bare TiO2 anatase (101) surface, surface Ti atom (bonded to 5 O, and to Cl of the adsorbate; 0.8 Å below the adsorbate-free surface's top heavy atom) beside intact adsorbed SiMe3Cl, coverage 0.86 per nm²
functional: r²SCAN ΔSCF on r²SCAN+rVV10 geometries
remark: its lab check passed, but had no case like this; its calibration, in a metal, may not carry over; at best metastable, as a reacted form is lower; less sure for a transition metal in a compound
EB(Ti 2p3/2) (adsorbate-free surface E_vac = 0, calibrated to one experimental line): 463.34 eV

o-phase Hf0.5Zr0.5O2 MIM stack with TiN(111) as both electrodes, Ti atom (bonded to 3 N at 2.04 to 2.13 Å, 1 O at 2.25 Å and 1 Si at 2.57 Å; bonded to the added Si; in the electrode's outer plane that the polarization points towards) at Si on Zr's site (2.1 Å into the orthorhombic Hf0.5Zr0.5O2 from the electrode's outer plane that the polarization points towards) in a stack
functional: PBEsol ΔSCF on r²SCAN geometries
remark: atoms' shifts narrowly missed their lab check; one small model of the interface; includes a wider rearrangement of the stack; atoms move off their sites; the stack's own moments are left out
Ti 2p3/2 core-electron binding energy (CEBE) from the Fermi level, with one-line calibration to experiment: 454.95 eV
Ti 2p XPS peak shift on the binding-energy scale, measured from the mean position inside the defect-free electrode: -0.61 eV
initial-state part of ΔEB(Ti 2p) w.r.t. the mean EB of interior electrode sites with the defect absent: -0.67 eV
final-state shift ΔE_final(Ti 2p) from the defect-free electrode-interior average: 0.06 eV